DFT results

When the Σ5 (310)[001] symmetric tilt coincidence-site-lattice boundary in CsCl-type NiAl with Zn occupying the Al site (replacing Al at the most compressed boundary site, coverage of one solute atom per 0.78 nm²) is calculated with r²SCAN (remark: not checked against measurements), the energy change on moving the solute from a substitutional site in bulk NiAl to the segregation site is 0.09 eV.

When La-doped wurtzite AlN with La on 8.33% of cation sites ((0001) film, biaxial strain ε = -3%, one Al44La4N48 quasirandom cell, no domain walls) is calculated with r2SCAN+rVV10 (remark: not checked against measurements), the stress-form piezoelectric constant (e33) is 1.02 C/m², the stress-form piezoelectric constant (e31) is -0.72 C/m², the stress-form piezoelectric constant (e15) is -0.66 C/m² and the e31,f is -1.02 C/m².

When S-doped InAs (F-43m, 5.6×10²⁰ cm⁻³, 3.12% of As sites substituted) (periodically arranged neutral impurities, cell dimensions from r2SCAN+rVV10 for the undoped crystal, no spin-orbit interaction) is calculated with HSE06 on r2SCAN geometries (remark: this method missed its lab check), the computed E_g(charged) − E_g(neutral) for the undoped host with as many extra electrons in jellium is -0.036 eV.

We ran scalar-relativistic r2SCAN on a pair of neutral Kr and Bi atoms in vacuum (lowest-energy spin-unrestricted solution found) and found that its net number of unpaired electrons at 0.35 Å is 3, its net number of unpaired electrons at 0.4 Å is 1, its net number of unpaired electrons at 0.45 Å is 5, its net number of unpaired electrons at 0.5 Å is 5, its net number of unpaired electrons at 0.6 Å is 5 and its net number of unpaired electrons at 0.7 Å is 1.

We ran transition-state theory on HSE06-D3(BJ)//r2SCAN+rVV10 with a ωB97M-V cluster correction on the etch step (*O)2Si(OH)2 + H2O(g) → (*O)Si(OH)3 + *OH (H2O breaking the Si-O back bond, with a neighbouring group of the surface as the proton's relay; once the site has reacted with 1 H2O) on amorphous SiO2 with a surface OH concentration of 4.1 × 10¹⁴ cm⁻² (scission of the 1.63 Å bond at the Si with starting Si-O bonds of 1.61, 1.63, 1.63 and 1.63 Å, in-plane cell area 1.45 nm²) (remark: r2SCAN+rVV10 missed its lab check on barriers; one patch of a glass that a learned potential made; one site of one small amorphous model; the surface is metastable, as it has a lower form) and found that its common logarithm of the rate in s⁻¹ per empty site for crossing the barrier from the gas at 1 Torr and 250 °C is -11.6, its common logarithm of the rate in s⁻¹ per empty site for crossing the barrier from the gas at 1 Torr and 600 °C is -6.5, its log10 k (k in s⁻¹, reaction from the adsorbed state, 25 °C) is -21.1, its log10 k (k in s⁻¹, reaction from the adsorbed state, 250 °C) is -7.2 and its log10 k (k in s⁻¹, reaction from the adsorbed state, 600 °C) is 0.2.

When the N_As defect in ZB AsGa (N_defect = 1E+20 cm-3, zero defect charge) is calculated with PBEsol (partly with r2SCAN force constants) + T-matrix and Boltzmann transport (remark: the same calculation in r2SCAN missed its lab check), the lattice thermal conductivity at 300 K with defect scattering from the mass difference only is 31.4 W/m-K and the lattice thermal conductivity at 300 K with defect scattering from force-constant changes only is 29.1 W/m-K.

We ran r2SCAN+rVV10 on TiO2 (anatase, 8 f.u.) with Ga on 2 of the Ti sites and 2 H in interstitial positions (most favorable arrangement found, P21 symmetry, no external stress) (remark: not checked against measurements) and found that its mean titanium–ligand distance is 1.940 angstrom, its minimum first-shell bond length R_min of Ti is 1.888 angstrom, its effective coordination number (ECoN) of Ti is 5.8, its maximum Ti displacement from the ideal position is 0.08 angstrom, its mean gallium–ligand distance is 1.974 angstrom and its minimum first-shell bond length R_min of Ga is 1.922 angstrom.

We ran HSE06-D3(BJ)//r2SCAN+rVV10 on the reaction AsH3(g) → AsH2* + H* (dissociative adsorption; AsH2 goes to the Ge atom and H to the Sn atom) at the two atoms of one dimer (bare Ge and bare Sn) on clean Ge(001)-2×1 (2.56 nm² cell) (remark: r2SCAN+rVV10 missed its lab check on barriers) and found that its activation barrier relative to the adsorbed state is 1.04 eV, its apparent activation energy (TS relative to the separated reactants) is 0.02 eV and its activation energy for the back reaction is 1.51 eV.

We ran ωB97M-V//ωB97X-D3(BJ) on the gas-phase dissociative ionization e⁻ + TaOCl2 → TaOCl + Cl⁺ + 2 e⁻ (remark: not checked against measurements; a ground state's spin is unsure; spin-contaminated; lacks the spin-orbit correction) and found that its thermochemical threshold at 0 K is 18.30 eV.

When the Sr_Ga defect in wurtzite GaN (P6_3mc, hexagonal) (q = -1, defect density 1×10²⁰ cm⁻³, without phonon-carrier scattering, orientational average) is calculated with HSE06 (partly with r2SCAN force constants) + T-matrix and Boltzmann transport (remark: the same calculation in r2SCAN missed its lab check on dopants that give free carriers; the defect's scattering is probably a little low; from a small supercell, whose images affect the defect strongly), the lattice thermal conductivity at 300 K with defect scattering from force-constant changes only is 106 W/m-K.

When an extra Al atom in methyl-doped organosilicate glass (SiCOH) at one CH3 to three Si (0 charge state, average over supercells) is calculated with PBEsol on r2SCAN geometries (remark: not checked against measurements; the glass is a bond-switching model; a lower path may be missing), the ΔE‡ for 10 Å migration from the lowest-energy site is 1.94 eV.

When the first transition state in the aqueous cleavage of the Si-O bond of Si(OH)3-OB(OH)2 (a cluster model of borosilicate glass) by water (3 further explicit waters, in pure water, associative path; at this point: Si-O forms) is calculated with ωB97M-V/SMD//B3LYP-D4, the Si-O WBO (bond to leaving group) is 0.61, the q_IAO(central Si) is 1.91 e, the IAO charge on the leaving O is -0.89 e and the Wiberg bond index of the forming Si–O bond is 0.23.